Calculated properties

intermetallic V₇Mo₂(100) (C2/m, no. 12), 4.5 Å film; r²SCAN; average nearest-neighbor distance 2.479 Å; z_max − z_min of the slab's atomic positions 2.659 Å; minimum nearest-neighbour distance 2.458 Å
intermetallic CoCu₃(112̄0) (P6̄m2, no. 187), 3.7 Å film; GGA-PBEsol; average nearest-neighbor distance 2.372 Å; z_max − z_min of the slab's atomic positions 2.420 Å; minimum nearest-neighbour distance 2.119 Å
Y6AsSb5 (C2/m), (010) surface, 6.4 Å film; r²SCAN; average nearest-neighbor distance 2.971 Å; z_max − z_min of the slab's atomic positions 4.652 Å; minimum nearest-neighbour distance 2.847 Å
CsNaCd₂Sb₂ (cesium sodium cadmium antimonide) (P3̄m1, no. 164), (112̄0) face, 4.8 Å film; r²SCAN; average nearest-neighbor distance 3.100 Å; z_max − z_min of the slab's atomic positions 4.179 Å; minimum nearest-neighbour distance 2.832 Å
intermetallic Sc₅PtAu₄(101) (P4/mmm, no. 123), 9.9 Å film; r²SCAN; average nearest-neighbor distance 2.767 Å; z_max − z_min of the slab's atomic positions 9.216 Å; minimum nearest-neighbour distance 2.616 Å
IO₂Ta (Cmcm, no. 63), sheet, 2 layers; HSE06+D3; average nearest-neighbor distance 2.203 Å; out-of-plane distance between the outermost atoms 18.05 Å; average layer spacing d_avg 10.74 Å
intermetallic TiTaFeCo(110) (F4̄3m, no. 216), 6.3 Å film; r²SCAN (remark: doubtful); average nearest-neighbor distance 2.527 Å; z_max − z_min of the slab's atomic positions 4.412 Å; minimum nearest-neighbour distance 2.441 Å
Ta2Mo (I4/mmm), (110) surface, 9.1 Å film; r²SCAN; average nearest-neighbor distance 2.692 Å; z_max − z_min of the slab's atomic positions 6.742 Å; minimum nearest-neighbour distance 2.661 Å
intermetallic Hf₃RhCu₂, (110) film, about 9 Å thick ({110} on the underlying cubic axes), with Ni for the outermost Cu; GGA-PBEsol; average nearest-neighbor distance 2.613 Å; out-of-plane distance between the outermost atoms 6.989 Å; nearest-neighbour distance from a substitution site to the rest of the slab 2.516 Å
arsenopyrite-type AsFeSe(100), 10.7 Å film; r²SCAN; average nearest-neighbor distance 2.292 Å; z_max − z_min of the slab's atomic positions 9.000 Å; minimum nearest-neighbour distance 2.231 Å
Cd₄ZnS₅ (cadmium zinc sulfide) (Imm2, no. 44), (100) face, 6.1 Å film; HSE; average nearest-neighbor distance 2.420 Å; z_max − z_min of the slab's atomic positions 4.413 Å; minimum nearest-neighbour distance 2.263 Å
NOTi₄(100) (I4₁md, no. 109), 10.4 Å film; r²SCAN; average nearest-neighbor distance 2.037 Å; z_max − z_min of the slab's atomic positions 9.555 Å; minimum nearest-neighbour distance 1.971 Å
O₂Sb₃Sr₆(101) (I4/mmm, no. 139), 4.9 Å film; r²SCAN; average nearest-neighbor distance 2.673 Å; z_max − z_min of the slab's atomic positions 3.832 Å; minimum nearest-neighbour distance 2.379 Å
BaCaZnBi2 (Cmc21), (100) surface, 9.5 Å film; HSE; average nearest-neighbor distance 2.976 Å; z_max − z_min of the slab's atomic positions 7.554 Å; minimum nearest-neighbour distance 2.716 Å
CuZnOS (P3m1), (11-20) surface, 5.0 Å film; GGA-PBEsol; average nearest-neighbor distance 1.972 Å; z_max − z_min of the slab's atomic positions 3.946 Å; minimum nearest-neighbour distance 1.852 Å
HfS₅Se₃Sn₃ (Pm, no. 6), sheet, 1 layer; HSE06+D3; average nearest-neighbor distance 2.572 Å; out-of-plane distance between the outermost atoms 3.243 Å; lattice parameter a 3.698 Å; b-axis lattice constant 12.85 Å